Computed values

When indium gallium nitride (In<sub>5</sub>GaN<sub>6</sub>) in P3m1 (+1.5% biaxial strain parallel to (0001)) is calculated with DFT (PBEsol), the lattice constant a is 3.531 Å, the lattice constant c is 16.77 Å, the density is 6.672 g/cm³, the mean distance to the nearest neighbour is 2.114 Å, the shortest distance from N to its first shell of neighbours is 1.934 Å and the longest distance from N to its first shell of neighbours is 2.184 Å.
We ran DFT-LDA on CeCu3GaAl in P2/m ((010)-plane biaxial strain: +2.4%) and found that its lattice constant a is 5.110 Å, its lattice constant b is 4.024 Å, its lattice constant c is 5.190 Å, its density is 7.514 g/cm³, its mean distance to the nearest neighbour is 2.573 Å and its shortest distance from Al to its first shell of neighbours is 2.516 Å.